formula  symmetry  system  functional  DOS within ~0.4 eV of EF [states/eV per atom]
Al3InSr2Zn4  C222  Ga dopant on a Zn site (site 2 of 3), 1 in 12  HSE06  0.305